First-principles data

r²SCAN predicts that cubic Mn3S4 (Fd-3m) has a colour CIELAB (L*) of 59, a colour CIELAB (a*) of -6, a colour CIELAB (b*) of -6 and a colour CIELAB (C*) of 9. r2SCAN+U gives trigonal LaCoIrO6 (P312) an electron mass (in the ab plane) of 9.3 m_e and an electron mass (along c) of 6.3 m_e. r²SCAN predicts that Sr4Au3Al (Pmm2) has an interband ε2 (3 eV) of 5.9 and an interband ε2 (5 eV) of 4.4. r2SCAN+rVV10 predicts that triclinic C22H20N2O8 (P-1) has a bulk modulus of 18 GPa.